Calculated properties

rev-vdW-DF2 gives Co/Si-terminated CoSi2(110) with adsorbed cyclo-C(CH2CH3)(SiI)CHCHCHCH a Si-I bond length within the adsorbate of 2.65 Å.